First-principles data

| crystal | symmetry | theory | result |
|---|---|---|---|
| PdPtTeO6 | P-31c | r²SCAN | one-dimensional r.m.s. amplitude of vibration of palladium atoms at 0 K 0.034 Å; one-dimensional r.m.s. amplitude of vibration of platinum atoms at 0 K 0.025 Å; one-dimensional r.m.s. amplitude of vibration of tellurium atoms at 0 K 0.028 Å; one-dimensional r.m.s. amplitude of vibration of oxygen atoms at 0 K 0.053 Å |
| BaRh(BO$_{3}$)$_{2}$ | No. 148 | r²SCAN | one-dimensional r.m.s. amplitude of vibration of barium atoms at 0 K 0.039 Å; one-dimensional r.m.s. amplitude of vibration of rhodium atoms at 0 K 0.031 Å; one-dimensional r.m.s. amplitude of vibration of boron atoms at 0 K 0.053 Å; one-dimensional r.m.s. amplitude of vibration of oxygen atoms at 0 K 0.060 Å |
| CoNi$_{8}$ | No. 139 | r²SCAN | one-dimensional r.m.s. amplitude of vibration of cobalt atoms at 0 K 0.039 Å; one-dimensional r.m.s. amplitude of vibration of nickel atoms at 0 K 0.038 Å |
| CaScIrO6 | P-31c | r²SCAN | one-dimensional r.m.s. amplitude of vibration of calcium atoms at 0 K 0.050 Å; one-dimensional r.m.s. amplitude of vibration of scandium atoms at 0 K 0.046 Å; one-dimensional r.m.s. amplitude of vibration of iridium atoms at 0 K 0.029 Å; one-dimensional r.m.s. amplitude of vibration of oxygen atoms at 0 K 0.058 Å |
| Na$_{5}$Hf$_{2}$F$_{13}$ | No. 12 | r²SCAN | one-dimensional r.m.s. amplitude of vibration of sodium atoms at 0 K 0.067 Å; one-dimensional r.m.s. amplitude of vibration of hafnium atoms at 0 K 0.031 Å; one-dimensional r.m.s. amplitude of vibration of fluorine atoms at 0 K 0.066 Å |
| Ca2Rh5B4 | Fmmm | r²SCAN | one-dimensional r.m.s. amplitude of vibration of calcium atoms at 0 K 0.051 Å; one-dimensional r.m.s. amplitude of vibration of rhodium atoms at 0 K 0.033 Å; one-dimensional r.m.s. amplitude of vibration of boron atoms at 0 K 0.061 Å |
| Gd$_{3}$FeAlS$_{7}$ | No. 173 | r²SCAN | one-dimensional r.m.s. amplitude of vibration of gadolinium atoms at 0 K 0.037 Å; one-dimensional r.m.s. amplitude of vibration of iron atoms at 0 K 0.051 Å; one-dimensional r.m.s. amplitude of vibration of aluminum atoms at 0 K 0.050 Å; one-dimensional r.m.s. amplitude of vibration of sulfur atoms at 0 K 0.051 Å |
| HfSb | P213 | r²SCAN | one-dimensional r.m.s. amplitude of vibration of hafnium atoms at 0 K 0.030 Å; one-dimensional r.m.s. amplitude of vibration of antimony atoms at 0 K 0.034 Å |
| C40 titanium disilicide | - | r²SCAN | one-dimensional r.m.s. amplitude of vibration of titanium atoms at 0 K 0.037 Å; one-dimensional r.m.s. amplitude of vibration of silicon atoms at 0 K 0.049 Å |
| CdIn$_{2}$GeN$_{4}$ | No. 121 | r²SCAN | one-dimensional r.m.s. amplitude of vibration of cadmium atoms at 0 K 0.038 Å; one-dimensional r.m.s. amplitude of vibration of indium atoms at 0 K 0.034 Å; one-dimensional r.m.s. amplitude of vibration of germanium atoms at 0 K 0.034 Å; one-dimensional r.m.s. amplitude of vibration of nitrogen atoms at 0 K 0.052 Å |
| La$_{3}$NiAlS$_{7}$ | No. 173 | r²SCAN | one-dimensional r.m.s. amplitude of vibration of lanthanum atoms at 0 K 0.038 Å; one-dimensional r.m.s. amplitude of vibration of nickel atoms at 0 K 0.048 Å; one-dimensional r.m.s. amplitude of vibration of aluminum atoms at 0 K 0.051 Å; one-dimensional r.m.s. amplitude of vibration of sulfur atoms at 0 K 0.053 Å |
| Ba$_{3}$Ta$_{2}$O$_{7}$ | No. 139 | r²SCAN | one-dimensional r.m.s. amplitude of vibration of barium atoms at 0 K 0.036 Å; one-dimensional r.m.s. amplitude of vibration of tantalum atoms at 0 K 0.026 Å; one-dimensional r.m.s. amplitude of vibration of oxygen atoms at 0 K 0.057 Å |
| Li$_{3}$UO$_{4}$ | No. 139 | r²SCAN+U | one-dimensional r.m.s. amplitude of vibration of lithium atoms at 0 K 0.096 Å; one-dimensional r.m.s. amplitude of vibration of uranium atoms at 0 K 0.026 Å; one-dimensional r.m.s. amplitude of vibration of oxygen atoms at 0 K 0.062 Å |
| Mn$_{7}$Pd$_{9}$ | No. 139 | r²SCAN | one-dimensional r.m.s. amplitude of vibration of manganese atoms at 0 K 0.043 Å; one-dimensional r.m.s. amplitude of vibration of palladium atoms at 0 K 0.036 Å |
| kyanite (Al$_{2}$SiO$_{5}$) | - | r²SCAN | one-dimensional r.m.s. amplitude of vibration of aluminum atoms at 0 K 0.042 Å; one-dimensional r.m.s. amplitude of vibration of silicon atoms at 0 K 0.037 Å; one-dimensional r.m.s. amplitude of vibration of oxygen atoms at 0 K 0.048 Å |
| ErAu2In | Fm-3m | r²SCAN | one-dimensional r.m.s. amplitude of vibration of erbium atoms at 0 K 0.036 Å; one-dimensional r.m.s. amplitude of vibration of gold atoms at 0 K 0.041 Å; one-dimensional r.m.s. amplitude of vibration of indium atoms at 0 K 0.041 Å |
| KScSeS | No. 160 | r²SCAN | one-dimensional r.m.s. amplitude of vibration of potassium atoms at 0 K 0.060 Å; one-dimensional r.m.s. amplitude of vibration of scandium atoms at 0 K 0.048 Å; one-dimensional r.m.s. amplitude of vibration of selenium atoms at 0 K 0.042 Å; one-dimensional r.m.s. amplitude of vibration of sulfur atoms at 0 K 0.052 Å |
| Ba$_{2}$SrBi$_{2}$ | No. 36 | r²SCAN+rVV10 | one-dimensional r.m.s. amplitude of vibration of barium atoms at 0 K 0.047 Å; one-dimensional r.m.s. amplitude of vibration of strontium atoms at 0 K 0.047 Å; one-dimensional r.m.s. amplitude of vibration of bismuth atoms at 0 K 0.041 Å |
| ZnPtSbO$_{6}$ | No. 163 | r²SCAN | one-dimensional r.m.s. amplitude of vibration of zinc atoms at 0 K 0.045 Å; one-dimensional r.m.s. amplitude of vibration of platinum atoms at 0 K 0.026 Å; one-dimensional r.m.s. amplitude of vibration of antimony atoms at 0 K 0.031 Å; one-dimensional r.m.s. amplitude of vibration of oxygen atoms at 0 K 0.053 Å |
| La$_{2}$Te$_{2}$S | No. 36 | r²SCAN+rVV10 | one-dimensional r.m.s. amplitude of vibration of lanthanum atoms at 0 K 0.038 Å; one-dimensional r.m.s. amplitude of vibration of tellurium atoms at 0 K 0.041 Å; one-dimensional r.m.s. amplitude of vibration of sulfur atoms at 0 K 0.052 Å |
| calcium oxide | No. 194 | r²SCAN | one-dimensional r.m.s. amplitude of vibration of calcium atoms at 0 K 0.044 Å; one-dimensional r.m.s. amplitude of vibration of oxygen atoms at 0 K 0.057 Å |
| LaNi$_{2}$Si$_{2}$ | No. 139 | r²SCAN | one-dimensional r.m.s. amplitude of vibration of lanthanum atoms at 0 K 0.033 Å; one-dimensional r.m.s. amplitude of vibration of nickel atoms at 0 K 0.047 Å; one-dimensional r.m.s. amplitude of vibration of silicon atoms at 0 K 0.050 Å |
| MgNi4O8 | R-3m | r²SCAN+U | one-dimensional r.m.s. amplitude of vibration of magnesium atoms at 0 K 0.049 Å; one-dimensional r.m.s. amplitude of vibration of nickel atoms at 0 K 0.034 Å; one-dimensional r.m.s. amplitude of vibration of oxygen atoms at 0 K 0.049 Å |
| ruthenium dinitride | No. 58 | r²SCAN | one-dimensional r.m.s. amplitude of vibration of ruthenium atoms at 0 K 0.030 Å; one-dimensional r.m.s. amplitude of vibration of nitrogen atoms at 0 K 0.049 Å |
| TlLuSe$_{2}$ | No. 166 | r²SCAN+rVV10 | one-dimensional r.m.s. amplitude of vibration of thallium atoms at 0 K 0.045 Å; one-dimensional r.m.s. amplitude of vibration of lutetium atoms at 0 K 0.035 Å; one-dimensional r.m.s. amplitude of vibration of selenium atoms at 0 K 0.043 Å |
| CrIrF$_{6}$ | No. 148 | r²SCAN+U | one-dimensional r.m.s. amplitude of vibration of chromium atoms at 0 K 0.037 Å; one-dimensional r.m.s. amplitude of vibration of iridium atoms at 0 K 0.027 Å; one-dimensional r.m.s. amplitude of vibration of fluorine atoms at 0 K 0.058 Å |
| orthorhombic La$_{2}$TiO$_{5}$ | - | r²SCAN | one-dimensional r.m.s. amplitude of vibration of lanthanum atoms at 0 K 0.033 Å; one-dimensional r.m.s. amplitude of vibration of titanium atoms at 0 K 0.040 Å; one-dimensional r.m.s. amplitude of vibration of oxygen atoms at 0 K 0.060 Å |
| tetragonal silicon disulfide | - | r²SCAN | one-dimensional r.m.s. amplitude of vibration of silicon atoms at 0 K 0.049 Å; one-dimensional r.m.s. amplitude of vibration of sulfur atoms at 0 K 0.055 Å |
| Sr$_{2}$BN$_{2}$F | No. 62 | r²SCAN | one-dimensional r.m.s. amplitude of vibration of strontium atoms at 0 K 0.042 Å; one-dimensional r.m.s. amplitude of vibration of boron atoms at 0 K 0.059 Å; one-dimensional r.m.s. amplitude of vibration of nitrogen atoms at 0 K 0.066 Å; one-dimensional r.m.s. amplitude of vibration of fluorine atoms at 0 K 0.064 Å |
| CsHo$_{2}$Ag$_{3}$Te$_{5}$ | No. 63 | r²SCAN+rVV10 | one-dimensional r.m.s. amplitude of vibration of cesium atoms at 0 K 0.048 Å; one-dimensional r.m.s. amplitude of vibration of silver atoms at 0 K 0.051 Å; one-dimensional r.m.s. amplitude of vibration of holmium atoms at 0 K 0.039 Å; one-dimensional r.m.s. amplitude of vibration of tellurium atoms at 0 K 0.040 Å |
| calcium selenite | No. 62 | r²SCAN | one-dimensional r.m.s. amplitude of vibration of calcium atoms at 0 K 0.049 Å; one-dimensional r.m.s. amplitude of vibration of selenium atoms at 0 K 0.039 Å; one-dimensional r.m.s. amplitude of vibration of oxygen atoms at 0 K 0.062 Å |
| BaCuO2 | Cmcm | r²SCAN | one-dimensional r.m.s. amplitude of vibration of barium atoms at 0 K 0.040 Å; one-dimensional r.m.s. amplitude of vibration of copper atoms at 0 K 0.041 Å; one-dimensional r.m.s. amplitude of vibration of oxygen atoms at 0 K 0.061 Å |